[DFT-r2SCAN] BaRuO4F in P-1, (021) face, outermost layer O, subsurface O, O, O and BaRuF: specific surface energy = 0.2 J/m2
[r²SCAN+rVV10] BaDyCuTe3 in Cmcm, (130) face, outermost layer Cu, subsurface Ba, from the bulk band edges (remark: 4f levels left out): conduction band minimum below the vacuum level = 3.3 eV
[r²SCAN+rVV10] AgPuCl4 in C2/m: energy above the ground-state hull = 86 meV per atom, cohesive energy = 3.83 eV per atom, mass density = 5.08 g/cc, DFT+SOC formation energy = -1.794 eV per atom
[DFT-r2SCAN] iron mononitride in F-43m, (331) face, outermost layer Fe, subsurface N: WF = 4.1 eV
[r²SCAN with HSE06 band edges] hexagonal Dy3AgGeS7 in P63, dysprosium on the germanium site (remark: further charges may be stable; 4f levels left out): ε(+/-) − E_v = 0.36 eV, E_c − ε(+/-) = 2.56 eV
[DFT-HSE06] RbNa7Co2O6 in C2/m, (001) surface, ending in half a plane of Rb over NaO, from the bulk band edges: IP = 2.8 eV
[r²SCAN with HSE06 band edges] PbZrO3 in Amm2, O vacancy, site 4e at 0.5 0.23 0.15 (remark: further charges may be stable; By its imaginary polar vibration the perfect crystal would distort at 0 K, and these numbers are for the undistorted form): E_ZPL (hole capture, initial charge 0) = 2.74 eV, E_rel (h⁺ capture at q = 0) = 0.79 eV, avg. phonon energy (h⁺ capture at q = 0) = 36 meV, classical barrier for nonradiative hole capture in charge state 0 = 1.22 eV, free-to-bound emission peak (radiative hole capture, initial q = 0) = 1.96 eV, emission bandwidth at 300 K for hole capture by a center of charge 0 = 0.51 eV
[DFT-HSE06] Nb1.75Ta0.25O5 in C2/c, configurationally random alloy: calculated band-gap energy (incl. SOC) = 4.14 eV, calculated smallest direct gap = 4.35 eV, calculated band gap bowing parameter = 0.39 eV